Calculated properties

Compound, Symmetry, Case, Method, Result
rhombohedral AgGaTe2, No. 160, using the AgInTe2 cell parameters, r2SCAN, lowest q = 0 optical phonon frequency ν_opt (minus sign if imaginary) 36.38 1/cm
tetragonal MoCuNi2, No. 119, -, HSE06, lowest q = 0 optical phonon frequency ν_opt (minus sign if imaginary) 182.6 1/cm
antiperovskite Mg3NBi, -, -, r2SCAN, "lowest q = 0 optical phonon frequency ν_opt (minus sign if imaginary) 141.8 1/cm; lattice thermal conductivity at 300 K, averaged over x, y and z 6.868 W/mK; average lattice thermal conductivity of the isotopically pure crystal at 300 K 7.003 W/mK"
CdInAlSe3Te, P1, "+3.6% uniaxial strain along [100], other dimensions held", r2SCAN, "lowest q = 0 optical phonon frequency ν_opt (minus sign if imaginary) 55.16 1/cm; relative permittivity εr (electronic contribution, averaged over directions) 6.391; direction-averaged n(0) 2.528"
tetragonal HfIrRhSn, No. 119, -, PBEsol, lowest q = 0 optical phonon frequency ν_opt (minus sign if imaginary) 110.3 1/cm
monoclinic ZnCd2O3, No. 9, -, MACE-MPA-0 (machine-learned potential), lowest q = 0 optical phonon frequency ν_opt (minus sign if imaginary) 51.87 1/cm
Heusler ZrPd2Al, -, -, WC, lowest q = 0 optical phonon frequency ν_opt (minus sign if imaginary) 73.00 1/cm
monoclinic Ru2Co2Ni, No. 10, under biaxial strain of -3% in the (001) plane, r2SCAN, lowest q = 0 optical phonon frequency ν_opt (minus sign if imaginary) 82.42 1/cm